We ran GGA-PBEsol on CsMnVF6 (space group P-31m) and found that its magnetization M is 0.78 μ_B/atom.

When NaBiTi2O6 (space group R3) (+2.4% biaxial strain in the (0001) plane, other dimensions held) is calculated with GGA-PBEsol, the hole effective mass (harmonic mean over directions) is 6.269 m0, the E(ε) − E(0) is 13.57 meV per atom and the half-trace of the in-plane stress tensor (compression negative) is 7.657 GPa.

When LaAu2Cu2 (space group I4/mmm) is calculated with GGA-PBEsol, the enthalpy of formation is -0.34 eV atom⁻¹.

We ran r²SCAN+D4 on Al2SeSCl2 (space group Pm) (+2.4% uniaxial strain along [010], other dimensions held) and found that its effective mass of electrons is 0.40 m0.

We ran PET-OMAD-S (machine-learned potential) on Mg4Hg3Se3Te4 (space group R3m) and found that its B0 is 40 GPa.

We ran r²SCAN on InGa3Al4N2P6 (space group Cm) (+1.2% shear strain between [100] and [010]) and found that its average nearest-neighbor distance is 2.238 angstrom, its shortest Al–neighbor distance in the first coordination shell is 2.313 angstrom and its maximum first-shell bond length around aluminum is 2.372 angstrom.

We ran r²SCAN+D3(BJ) on Hf2ZrO (space group Cc) (+1% biaxial strain in the (001) plane, other dimensions held) and found that its electronic density of states near the Fermi level (within about 0.2 eV) is 0.307 states/eV per atom, its E(ε) − E(0) is 3.906 meV per atom and its half-trace of the in-plane stress tensor (compression negative) is 3.519 GPa.

When alpha-Y2Si2O7 (+0.5% uniaxial strain along [001]) is calculated with GGA-PBEsol, the E(ε) − E(0) is 0.133 meV per atom and the uniaxial normal stress (compression negative) is 0.728 GPa.

We ran GGA-PBEsol on Pt2Ni3TiAl6 (space group Amm2) (+0.75% uniaxial strain along [100]) and found that its E(ε) − E(0) is 0.268 meV per atom and its uniaxial normal stress (compression negative) is 0.961 GPa.

When LaTiFe2Ge2 (space group P-3m1) is calculated with SevenNet-l3i5 (machine-learned potential), the enthalpy of formation is -0.64 eV atom⁻¹.

When Pd2GeS6 (space group C2/m) is calculated with r²SCAN+D3(BJ), the ⟨d⟩ from the S site to its 3 NNs is 2.385 angstrom.

We ran r²SCAN on MnFe3Pd3Ni (space group Pmm2) and found that its electronic density of states near the Fermi level (within about 0.2 eV) is 0.606 states/eV per atom, its spin polarization near the Fermi level is -56.43 % and its highest spin moment of any atom is 3.892 Bohr magnetons.

When Mn6NiAl (space group Pm-3) is calculated with PET-OMat-S (machine-learned potential), the Hill-averaged shear modulus GH is 97.33 GPa, the Young's modulus (Voigt–Reuss–Hill average) is 244.5 GPa, the single-crystal elastic constant C11 is 344.4 GPa, the single-crystal elastic constant C12 is 78.16 GPa, the single-crystal elastic constant C44 is 78.78 GPa and the Voigt-Reuss-Hill Poisson ratio ν_VRH is 0.256.

We ran HSE on InGa4P3Sb2 (space group Imm2) (+0.8% uniaxial strain along [001]) and found that its length of lattice vector a is 4.080 angstrom, its lattice parameter b is 4.104 angstrom, its unit-cell edge length c is 29.43 angstrom, its D_calc is 4.921 g/cm3, its average nearest-neighbor distance is 2.473 angstrom and its shortest In–neighbor distance in the first coordination shell is 2.553 angstrom.

When Pd2AuGa (space group P42/mmc) is calculated with PET-OMat-S (machine-learned potential), the lowest optical-branch frequency at the BZ center (negative for an imaginary mode) is -25.15 cm^-1.

When Au5Si3 (space group P4/mmm) is calculated with r²SCAN, the electronic density of states near the Fermi level (within about 0.2 eV) is 0.276 states/eV per atom.